DFT results

Compound; Theory; Remark; ΔH^‡(298 K), single step [kJ/mol]
the gas-phase reaction SiH2(NHtBu)2 → SiH2(NH2)(NHtBu) + Me2C=CH2; CCSD(T)//PBE0-D3(BJ); not checked against measurements; 303.1